{"compound": "CsVCl6", "space_group": "C2/m", "method": "PBEsol", "remark": "doubtful", "hole mass (harmonic mean over directions) [m_e]": 2.039}